First-principles data

LAK predicts that Mg₃ZnO₄ [P6̄m2] (at 6 GPa) has a calculated bandgap of 3.35 eV.

GAM predicts that Si₃C [P3m1] (at 10 GPa) has a calculated bandgap of 0.00 eV.

GW (G₀W₀@PBE) predicts that Ti₂Pt₂InSb [I4̄2d] has a calculated bandgap of 1.02 eV.

SG4 predicts that Ti₂ZrVGe₂ [P4̄m2] (-1.5% biaxial strain in the (001) plane) has a calculated bandgap of 0.00 eV.

HSE06 gives RbCaSbI6 [P312] (+1.5% biaxial strain in the (0001) plane) a calculated bandgap of 3.24 eV.

PBEsol+DMFT predicts that TiTaW₂ [Pmmm] has a calculated bandgap of 0.00 eV.

HSE06 predicts that LiTaPtZn [F4̄3m] has a calculated bandgap of 1.10 eV.

HSE06 predicts that BeHg2ZnS4 [P3m1] has a calculated bandgap of 1.32 eV.

HSE06 gives B₂AsP [Cm] a calculated bandgap of 1.76 eV.

HSE06 predicts that CsAgSnCl6 [P312] (+2.25% shear strain between [11-20] and [1-100]) has a calculated bandgap of 3.32 eV.

DD-RSH-CAM predicts that chalcopyrite InGaP₂ [I4̄2d] has a calculated bandgap of 1.88 eV. Experiment gives Ga0.5In0.5P (alloy, F-43m) a band gap of 1.9 eV (298 K, direct, random alloy (disordered Ga/In)).

r²SCAN predicts that wurtzite BP [P6₃mc] (+1.5% biaxial strain in the (11-20) plane) has a calculated bandgap of 1.21 eV. When unstrained BP (adamantine, F-43m) is measured, the band gap is 2.0 eV (300 K).